{"formula": "La2YRh4Ga3", "sg": "P-4m2", "xc": "DFT (r2SCAN)", "wavelength of the reflectance dip [nm]": 670, "dip reflectance [%]": 48}
{"formula": "Rh3Au2In8", "sg": "Cmmm", "xc": "DFT (r2SCAN)", "wavelength of the reflectance dip [nm]": 510, "dip reflectance [%]": 48}
{"formula": "tetragonal MgPdGa5", "sg": "P4/mmm", "xc": "DFT (r2SCAN)", "wavelength of the reflectance dip [nm]": 520, "dip reflectance [%]": 70}
{"formula": "SrRhCuGe2", "sg": "I-4m2", "xc": "DFT (r2SCAN)", "wavelength of the reflectance dip [nm]": 560, "dip reflectance [%]": 30}
{"formula": "cubic MnRuIrAl", "sg": "F-43m", "xc": "DFT (r2SCAN)", "wavelength of the reflectance dip [nm]": 410, "dip reflectance [%]": 50}
{"formula": "Rh10GeAs4", "sg": "R-3m", "xc": "DFT (r2SCAN)", "wavelength of the reflectance dip [nm]": 420, "dip reflectance [%]": 37}
{"formula": "Zr2AlC MAX phase", "sg": "P6_3/mmc", "xc": "DFT (r2SCAN)", "wavelength of the reflectance dip [nm]": 530, "dip reflectance [%]": 39}
{"formula": "MgPt2Au", "sg": "P4/mmm", "xc": "DFT (r2SCAN)", "wavelength of the reflectance dip [nm]": 520, "dip reflectance [%]": 56}